Compound & Case & Functional & Remark & Result \\
\hline
α-cristobalite SiO$_2$(101) surface with a single-silanol density of 4.9 nm⁻² & reaction O-SiH(NMe2)2* + H → O-SiH(NMe2)* + HNMe2 (ligand's removal by a hydrogen atom; following O-H* + SiH(NMe2)3 → O-SiH(NMe2)2* + HNMe2; the grafted Si is bonded to one O of the surface), 1.63 nm² cell & rev-vdW-DF2//r2SCAN+rVV10 & not checked against measurements; the saddle covers only part of the step & activation barrier from the adsorbed state 0.29 eV; apparent barrier referenced to separated reactants 0.16 eV; E$_a$,rev (from adsorbed products) 0.08 eV; overall reaction barrier, maximum energy rise from any state to a subsequent state, including product desorption 0.29 eV \\
otherwise H-passivated Si(001)-2×1 surface & reaction Ge2H6(g) → GeH3* + GeH3* (dissociative adsorption; GeH3 goes to the Si atom and GeH3 to the Ge atom) at the two atoms of one dimer (bare Si and bare Ge), 2.36 nm² cell & rev-vdW-DF2//r2SCAN+rVV10 & r2SCAN+rVV10 missed its lab check on barriers; a lower path may exist & activation barrier from the adsorbed state 0.69 eV; apparent barrier referenced to separated reactants 0.18 eV; energetic span of the reaction path (largest rise from any state to a later one) 0.69 eV \\
otherwise H-covered (000$\bar{1}$) surface of 4H-SiC & reaction H2(g) + Cl* → H* + HCl(g) (exchange with a surface group; the two bonds swap partners) at a surface C atom, a neighbouring C bears H, 0.98 nm² cell & HSE06-D3(BJ)//r2SCAN+rVV10 & not checked against measurements & activation barrier from the adsorbed state 2.90 eV; apparent barrier referenced to separated reactants 2.83 eV; E$_a$,rev (from adsorbed products) 3.73 eV \\
H-covered Ge(001)-2×1 & reaction Si2H6(g) + H* → SiH3* + SiH4(g) (exchange with a surface group; the two bonds swap partners) at a surface Ge atom, 2.56 nm² cell & ωB97M-V//r2SCAN+rVV10 & not checked against measurements & activation barrier from the adsorbed state 2.58 eV; apparent barrier referenced to separated reactants 2.07 eV; E$_a$,rev (from adsorbed products) 2.79 eV; overall reaction barrier, maximum energy rise from any state to a subsequent state, including product desorption 2.58 eV \\
native oxide of molybdenum, modeled as amorphous MoO$_3$ with 4.1 OH per nm² & reaction C2H5O* → C2H4O + H* at a full inhibitor layer of ethanol (bound by EtOH + OH* → C2H5O* + H2O; 3.4 per nm²), 1.46 nm² cell & optB88-vdW//r2SCAN+rVV10 & r2SCAN+rVV10 missed its lab check on layers' densities and losses; from a constrained structure, not a true saddle; one patch of a glass that a learned potential made & barrier height 1.09 eV \\
bare Mo(110) & reaction BuCCH → C6H9* + H* (by C-H scission; BuCCH = 1-hexyne), 1.12 nm² cell & r2SCAN+rVV10 & this method missed its lab check on barriers & E$_a$ from the adsorbed state 1.11 eV; transition-state energy referenced to the reactants at infinite separation -3.54 eV \\
clean GaAs(001)-β2(2×4) & reaction AsH3(g) → AsH2* + H* (dissociative adsorption; AsH2 goes to the Ga atom and H to the As atom) at a threefold atom at the trench's edge and the dimer atom that it bears (bare Ga and bare As), 2.55 nm² cell & rev-vdW-DF2//r2SCAN+rVV10 & r2SCAN+rVV10 missed its lab check on barriers & activation barrier from the adsorbed state 1.01 eV; apparent barrier referenced to separated reactants 0.50 eV; E$_a$,rev 1.25 eV \\
a-Si$_3$N$_4$ & reaction Si-N + NH3 → Si-NH2 + H-N of one molecule with one Si-N bond, at one 1.74 Å bond picked as typical, with the attacked Si bonded to 4 N, and the leaving N to 3 Si at angles of 118° and 124° to the bond & rev-vdW-DF2 on r2SCAN+rVV10 geometries & barely checked against measurements; a learned potential made the glass; other bonds change too; probably about 0.2 eV too low, to judge by coupled cluster on molecules; the highest of 2 saddles; includes the molecule's move from another atom, where it may react more easily; the attacked bond doesn't fully break; a higher saddle may lie on the way & activation energy relative to the molecule's lowest-energy state next to the bond 1.31 eV \\
Si(100)-(2×1):Cl with one Cl on each dimer atom & etch step (*Si)SiCl3 → *SiCl + SiCl2(g) (SiCl2 leaving; once the site has reacted with 2 Cl2), 1.18 nm² cell & ωB97M-V//r2SCAN+rVV10 with a CCSD(T) cluster correction & r2SCAN+rVV10 missed its lab check on barriers; includes the strain of a crowded layer & barrier height 1.09 eV; reverse activation barrier relative to the adsorbed products 0.37 eV; overall activation energy with desorption included, taken as the largest climb from any state to a later one 1.09 eV \\
α-Al$_2$O$_3$(0001), hydroxylated, 15.3 bridging OH groups/nm² & reaction Ru(dmbd)(CO)3 → Ru(dmbd)(CO)2* + CO (neutral ligand's displacement; dmbd = 2,3-dimethylbutadiene), 1.37 nm² cell & HSE06-D3(BJ)//r2SCAN+rVV10 & not checked against measurements & activation barrier from the adsorbed state 1.72 eV; apparent barrier referenced to separated reactants 1.00 eV; E$_a$,rev (from adsorbed products) 0.74 eV; overall reaction barrier, maximum energy rise from any state to a subsequent state, including product desorption 1.72 eV \\
clean (110)-oriented GaP surface & reaction Bi (adatom) + P (top layer) → Bi (top layer) + P (adatom) (an adatom's exchange into the top layer), 1.25 nm² cell & r2SCAN+rVV10 & not checked against measurements; a lower path may exist & forward activation energy 1.98 eV; E$_a$,rev 0.86 eV \\
amorphous HfOF$_2$ & ligand transfer F* + SiCl4 → Cl* + SiFCl3, which hands Cl to a top Hf atom (originally bonded to 6 F), 1.39 nm² cell & r2SCAN+rVV10 & this method missed its lab check on barriers; a higher saddle may lie on the way; one site of one small amorphous model & intrinsic activation energy (relative to the adsorbed reactant) 1.09 eV; energy of the TS referenced to the separated reactants 0.38 eV; reverse activation barrier relative to the adsorbed products 0.92 eV; overall activation energy with desorption included, taken as the largest climb from any state to a later one 1.09 eV \\
Ir (111) surface, no adsorbates & etch step HF(g) → F (on 1 Ir) + H (on 1 Ir) (HF breaking its H-F bond), 1.02 nm² cell & rev-vdW-DF2//r2SCAN+rVV10 & not checked against measurements & intrinsic activation energy (relative to the adsorbed reactant) 0.54 eV; energy of the TS referenced to the separated reactants 0.41 eV; reverse reaction barrier 0.53 eV; effective barrier, defined as the largest rise from any state to a later state 0.54 eV \\
Ta(110) with 3.3 F per nm² on its terrace & etch step *TaOF2 + *F → TaOF3(g) (the Ta is an adatom, and takes F from the terrace), 1.23 nm² cell & RPBE//r2SCAN+rVV10 & not checked against measurements; its electronic state is in doubt & barrier height 0.70 eV; overall activation energy with desorption included, taken as the largest climb from any state to a later one 1.94 eV \\
disordered RuO2 layer on Ru(0001), with 3.8 OH per nm² (a model of ruthenium's native oxide) & reaction Hacac → C5H7O2* + H* (by C-H scission; Hacac = acetylacetone (enol)), 1.57 nm² cell & optB88-vdW//r2SCAN+rVV10 & r2SCAN+rVV10 missed its lab check on barriers; a structure isn't fully relaxed; its electronic state is in doubt; one patch of a glass that a learned potential made; the path was followed in a higher electronic state & E$_a$ from the adsorbed state 0.97 eV; transition-state energy referenced to the reactants at infinite separation -0.24 eV \\
clean TiN(100) surface & reaction [C4H12NSi]* + Mo(NMe2)4 → NMe2* + [C4H12NSi]Mo(NMe2)3* (Mo(NMe2)4 = tetrakis(dimethylamido)molybdenum) at a full inhibitor layer of bis(dimethylamino)dimethylsilane (bound by SiMe2(NMe2)2 → SiC4H12N* + C2H6N*; 1.1 per nm²), 1.78 nm² cell & optB88-vdW//r2SCAN+rVV10 & not checked against measurements; a higher saddle may lie on the way; from a constrained structure, not a true saddle; its electronic state is in doubt & E$_a$ from the adsorbed state 4.25 eV \\
α-AlF$_3$(11$\bar{2}$0) & ligand transfer F* + Al(CH3)3 → CH3* + AlF(CH3)2, which hands CH3 to a top Al atom (originally bonded to 5 F), 1.39 nm² cell & rev-vdW-DF2//r2SCAN+rVV10 & r2SCAN+rVV10 missed its lab check on barriers; a higher saddle may lie on the way & intrinsic activation energy (relative to the adsorbed reactant) 0.21 eV; energy of the TS referenced to the separated reactants -1.50 eV; reverse activation barrier relative to the adsorbed products 0.41 eV; overall activation energy with desorption included, taken as the largest climb from any state to a later one 1.56 eV \\
m-HfO$_2$($\bar{1}$11) surface with mixed hydroxylation, 2.3 bridging and 2.3 terminal OH per nm² & reaction O-Hf(NEtMe)3* + O3 → O-Hf(NEtMe)2(NMeCHMe-OOOH)* (oxidant's insertion; following O-H* + Hf(NEtMe)4 → O-Hf(NEtMe)3* + HNEtMe; the grafted Hf is bonded to two O of the surface), 1.31 nm² cell & r2SCAN+rVV10 & not checked against measurements; a barrierless path may exist; a higher saddle may lie on the way; a lower path may exist; a spin crossing wasn't calculated; one determinant describes ozone poorly & transition-state energy relative to an intermediate 0.79 eV; apparent barrier referenced to separated reactants -1.11 eV; E$_a$,rev 1.65 eV \\
amorphous Si$_2$N$_2$O with surface coverages of 1.7 nm⁻² for NH$_2$, 3.4 nm⁻² for OH and 3.4 nm⁻² for NH & reaction N-H* + SiHCl3 → N-SiHCl2* + HCl, 1.18 nm² cell & r2SCAN+rVV10 & this method missed its lab check on barriers; includes a surface proton's move; its edge-sharing tetrahedra may be unusually reactive; one patch of a glass that a learned potential made; the slab has a lower form & E$_a$ from the adsorbed state 0.51 eV \\
NiAl(110) with 1.1 F per nm² on its terrace & etch step *Al + *F → AlF(g) (the Al is an adatom, and takes F from the terrace), 0.92 nm² cell & r2SCAN+rVV10 & not checked against measurements; another form of the site takes a further ligand with no barrier & barrier height 0.08 eV; reverse activation barrier relative to the adsorbed products 1.59 eV; overall activation energy with desorption included, taken as the largest climb from any state to a later one 2.71 eV \\
LiF(100) & ligand transfer F* + Al(CH3)3 → CH3* + AlF(CH3)2, which hands CH3 to a top Li atom (originally bonded to 5 F), 1.18 nm² cell & rev-vdW-DF2//r2SCAN+rVV10 & r2SCAN+rVV10 missed its lab check on barriers; a lower path may exist; no saddle was found; the ligand ends on another atom & intrinsic activation energy (relative to the adsorbed reactant) 2.44 eV \\
uncovered Cu(111) surface & reaction Et* → CH2=CH2* + H* (ligand's decomposition on a metal; following C2H6 → Et* + H), 0.88 nm² cell & RPBE//r2SCAN+rVV10 & - & forward activation energy 0.88 eV; E$_a$,rev 0.51 eV \\
clean (110)-oriented GaP surface & reaction Te (adatom) + P (top layer) → Te (top layer) + P (adatom) (an adatom's exchange into the top layer), 1.25 nm² cell & rev-vdW-DF2//r2SCAN+rVV10 & not checked against measurements; a lower path may exist & forward activation energy 1.75 eV; E$_a$,rev 0.99 eV \\
clean rutile TiO$_2$(110) surface & ligand transfer O* + Hacac → O-H* + acac*, which hands acac to a top Ti atom (originally bonded to 5 O), 1.15 nm² cell & HSE06-D3(BJ)//r2SCAN+rVV10 & not checked against measurements; sensitive to the slab's thickness & intrinsic activation energy (relative to the adsorbed reactant) 0.36 eV; energy of the TS referenced to the separated reactants -1.33 eV; reverse reaction barrier 0.98 eV; effective barrier, defined as the largest rise from any state to a later state 0.36 eV \\
NH$_2$/H-terminated AlN(10$\bar{1}$0), with one NH$_2$ per surface Al and one H per surface N & reaction N-H* + ZnEt2 → N-ZnEt* + C2H6 (first ligand exchange), 0.93 nm² cell & r2SCAN+rVV10 & this method missed its lab check on barriers & activation barrier from the adsorbed state 0.54 eV; apparent barrier referenced to separated reactants -0.22 eV; E$_a$,rev (from adsorbed products) 1.62 eV; overall reaction barrier, maximum energy rise from any state to a subsequent state, including product desorption 0.54 eV \\
Cu$_2$O(100) slab with 5.6 bridge-bonded OH per nm² (native Cu oxide model) & reaction O-H* + Ru(EtCp)(dmpd) → O-Ru(dmpd)* + EtCpH (Ru(EtCp)(dmpd) = (2,4-dimethylpentadienyl)(ethylcyclopentadienyl)ruthenium), 1.43 nm² cell & rev-vdW-DF2//r2SCAN+rVV10 & r2SCAN+rVV10 missed its lab check on barriers; a higher saddle may lie on the way; crowded by its periodic images & E$_a$ from the adsorbed state 1.89 eV \\
H/GaN(0001), with the reaction site excluded from the H coverage & reaction In(CH3)3(g) + NH2* → NH(In(CH3)2)* + CH4(g) (exchange with a surface group; the two bonds swap partners) at a surface Ga atom, H on three top atoms in four, a neighbouring Ga bears H, 1.05 nm² cell & rev-vdW-DF2//r2SCAN+rVV10 & not checked against measurements; a higher saddle may lie on the way; the saddle covers only a later part of the step; the surface rearranged as it relaxed & transition-state energy relative to an intermediate 1.74 eV; apparent barrier referenced to separated reactants -0.67 eV; reverse barrier relative to an intermediate state 0.65 eV; overall reaction barrier, maximum energy rise from any state to a subsequent state, including product desorption 1.74 eV \\
SiO$_2$ (amorphous, Si:OH = 6:1, model formula Si$_{36}$O$_{75}$H$_6$) & reaction Si-OH + H2O → Si-OH + H2O of one molecule with one Si-OH bond, mean over 3 typical bonds & r2SCAN on r2SCAN+rVV10 geometries & barely checked against measurements; the glass is a bond-switching model; probably about 0.2 eV too low, to judge by coupled cluster on molecules; at some sites it includes the molecule's move from another atom, where it may react more easily & activation energy relative to the molecule's lowest-energy state next to the bond 1.27 eV \\
clean In$_2$O$_3$(111), bixbyite (D5_3) structure & ligand transfer O* + CCl4 → O-CCl3* + Cl*, which hands Cl to a top In atom (originally bonded to 5 O), 1.78 nm² cell & HSE06-D3(BJ)//r2SCAN+rVV10 & not checked against measurements; a lower path may exist; the ligand ends on another atom & intrinsic activation energy (relative to the adsorbed reactant) 0.89 eV; energy of the TS referenced to the separated reactants 0.03 eV; reverse reaction barrier 3.12 eV; effective barrier, defined as the largest rise from any state to a later state 0.89 eV \\